DFT results

[Hg(CH₂N₅)₂(H₂O)₂] dissolved in water, distorted seesaw, singlet, ligand bound by 2 ring N; ligand, in any protonation state: 5-aminotetrazolate by ωB97M-V/SMD//B3LYP-D4 with no outer waters → partial charge on Hg from IAO population analysis 1.36 e, mean intrinsic atomic orbital charge per 5-aminotetrazolate ligand -0.68 e, average H2O ligand charge (IAO) 0.00 e, max q_IAO(H) 0.418 e